Calculated properties

formula & space group & system & method & calculated minimum direct band gap [eV] & observed \\
\hline
ScRbTe$_{2}$ & No. 194 & (0001)-plane biaxial strain: +1.6%, cell clamped out of plane & DD-PBE0 & 2.335 & - \\
ZnSe & No. 160 & - & PBEsol & 1.267 & ZnSe (zincblende, F-43m): band gap 2.71 eV (300 K) \\
Cd$_{2}$InTlF$_{4}$Cl$_{2}$ & No. 107 & at p = 2 GPa & HSE06 & 3.321 & - \\
SiGeO4 & I-4m2 & - & HSE06 & 6.370 & - \\